DFT results

tetragonal Cu2 Hg1 S4 Si1 [#121]
functional: hybrid DFT (HSE06)
calculated band gap: 1.51 eV

Ca2Ni2Ge, (100) film, about 9 Å thick (on the ordered crystal's own axes)
functional: hybrid DFT (HSE06)
calculated band gap: 0.00 eV